## GeS, freestanding sheet
PBE results
electron affinity: 3.3 eV